MnS (P42/mnm), at 10 GPa
functional: PBEsol+DMFT
maximum long-time d-shell magnetic moment in the paramagnetic phase: 3.469 μB
largest instantaneous d-shell moment m_inst: 3.676 μB

PbMnC2O6 (R-3m)
functional: PBEsol+DMFT
maximum long-time d-shell magnetic moment in the paramagnetic phase: 4.822 μB
largest instantaneous d-shell moment m_inst: 4.840 μB

rhombohedral Ni₂Co₃ (No. 166)
functional: PBEsol+DMFT
maximum long-time d-shell magnetic moment in the paramagnetic phase: 0.840 μB
largest instantaneous d-shell moment m_inst: 1.643 μB
mass enhancement m*/m: 2.248

orthorhombic Fe₅SbAs₃ (No. 44), [001], [100] shear strain component = +2.25%
functional: PBEsol+DMFT
maximum long-time d-shell magnetic moment in the paramagnetic phase: 1.417 μB
largest instantaneous d-shell moment m_inst: 2.134 μB
mass enhancement m*/m: 2.478